Simulation summary

formula, symmetry, functional, resistivity times mean free path along worst axis [×10⁻¹⁶ Ω m²]
Th2IrI2, C2/m, r2SCAN+rVV10, 508